First-principles data

Compound; Symmetry; Functional; B0 [GPa]
InAuSb2; Pmm2, orthorhombic; r2SCAN; 65